Simulation summary

Formula	Case	Functional	Remark	Result
H-capped silicon (100)-(2×1) surface, one H on each atom of the dimers	reaction BuPO3H2 → O2P(OH)Bu* + H* (by O-H scission, opening one of the surface's Si-Si bonds; BuPO3H2 = butylphosphonic acid), 1.18 nm² of surface per supercell	r2SCAN+rVV10	-	H-Si distance of the bond formed in the reaction, in the product geometry 1.48 Å; O-Si distance of the bond formed in the reaction, in the product geometry 1.67 Å
otherwise uncovered Si(001)-2×1 surface, one P atom buried just below the reacting site	reaction SiH2* → SiH* + H* (decomposition of an adsorbed fragment; the group's H moves to a surface Si atom that is two bonds from its site) bridging the two atoms of one dimer (Si and Si), slab model with a 2.36 nm² lateral cell	r2SCAN+rVV10	-	H–Si distance for the bond formed in the reaction, in the product 1.50 Å
clean Si(001)-(2×1) apart from the reaction site	reaction SiH2Cl* → SiHCl* + H* (decomposition of an adsorbed fragment; the group's H moves to a surface Si atom that is three or more bonds from its site, and its Si atom bonds to a surface Si atom that is two bonds from its site) at the two atoms of one dimer (Ge-SiH2Cl and Ge-Cl), slab model with a 2.36 nm² lateral cell	r2SCAN+rVV10	other bonds change too	H–Si distance for the bond formed in the reaction, in the product 1.49 Å; length of the newly formed Si-Si bond in the product 2.42 Å